Calculated properties

Formula & Space group & Theory & Result \\
\hline
ScTaO$_{4}$ (scandium tantalum oxide) & No. 115 & DFT (PBE) & calculated energy gap 2.68 eV \\
Mn2CoNiSb2 & R3m & MACE-MPA-0 (machine-learned potential) & lowest q = 0 optical phonon frequency ν$_{opt}$ (minus sign if imaginary) 90.04 cm^-1 \\